Computed values

We ran r2SCAN meta-GGA on the (12-32) surface of AlCr3VS8 in R3m (ending in S over CrS (out of Cr2S3), VS2 (out of CrVS4) and Al, from the bulk band edges) and found that its conduction band minimum below the vacuum level is 5.59 eV.

When the (001) surface of La3AlCrS7 in P21 (ending in S over S and La, from the bulk band edges) is calculated with HSE06 hybrid DFT, the conduction band minimum below the vacuum level is 3.34 eV.

When a (110) slab of Ca2SbF in Cmce, #64 (Sb-terminated, with Ca beneath, from the bulk band edges) is calculated with HSE06 hybrid DFT, the conduction band minimum below the vacuum level is 2.08 eV.

When a (001) slab of Fe2TeO6 (iron(III) tellurate) in P42/mnm, #136 (FeO2-terminated, with TeO2 beneath, from the bulk band edges) is calculated with HSE06 hybrid DFT, the conduction band minimum below the vacuum level is 3.83 eV.